First-principles data

r²SCAN+rVV10 gives an adsorbed 2-atom Pd cluster on hydroxylated monoclinic-phase HfO2(-111) carrying 2.3 terminal and 2.3 bridging OH per nm² (most favorable adsorption geometry found, cluster unreacted with the surface) (remark: this method missed its lab check; this method wrongly makes the bulk metal magnetic) a formation energy per atom relative to the bulk metal of 1.89 eV.